{"compound": "phosphosilicate glass with one P to eight Si (modelled as Si32P4O74)", "system": "reaction P-O + CH3OH → P-OCH3 + H-O of one molecule with one P-O bond, at one 1.56 Å bond picked as typical, with the attacked P bonded to 4 O, and the leaving O to 1 P and 1 Si at an angle of 144° to the bond, in the product", "method": "r²SCAN+rVV10", "remark": "the glass is a bond-switching model", "net Bader charge of the phosphorus atom under attack [e]": 3.77, "Bader effective charge of the departing O atom [e]": -1.50, "AIM charge on the oxygen atom from the reactant molecule [e]": -1.37, "partial charge (Bader) on the transferred H [e]": 0.68}